Simulation summary

According to r²SCAN, Mg56N48Si7Te [No. 22] has a density of 3.05 g/cm³, an energy above competing phases of 139 meV/atom and a cohesive energy of 4.10 eV/atom.

At the r²SCAN level, ScZn11Al [C2/m] shows a density of 6.78 g/cm³, an energy above competing phases of 10 meV/atom, a cohesive energy of 1.97 eV/atom and a states at Fermi level of 0.23 per eV per atom.

According to r²SCAN, Mg3S4Zn [No. 221] has a density of 3.20 g/cm³, an energy above competing phases of 86 meV/atom and a cohesive energy of 3.72 eV/atom.

According to rev-vdW-DF2, ilmenite-type ZnTiO3 [R-3] has a density of 5.14 g/cm³ and an energy above competing phases of 12 meV/atom. Experiment gives ZnTiO3 (R-3) a density of 5.16 g/cm³.

According to r²SCAN, Cu2Zn9Zr [No. 141] has a density of 7.89 g/cm³, an energy above competing phases of 12 meV/atom, a cohesive energy of 2.41 eV/atom and a states at Fermi level of 0.17 per eV per atom.

At the r²SCAN+D4 level, NbS4W [No. 6] shows a density of 5.95 g/cm³, an energy above competing phases of 14 meV/atom and a states at Fermi level of 0.36 per eV per atom.

According to r²SCAN, ZrTiIr [P4/nmm] has a density of 10.59 g/cm³, an energy above competing phases of 155 meV/atom, a cohesive energy of 6.51 eV/atom and a states at Fermi level of 0.48 per eV per atom.

At the r²SCAN level, NTh [No. 129] shows a density of 8.07 g/cm³, an energy above competing phases of 156 meV/atom, a cohesive energy of 6.94 eV/atom and a states at Fermi level of 0.46 per eV per atom. In the lab, NTh (Fm-3m) shows a density of 11.9 g/cm³ and a cohesive energy of 1426 kJ/mol, or 7.39 eV per atom (heats of formation).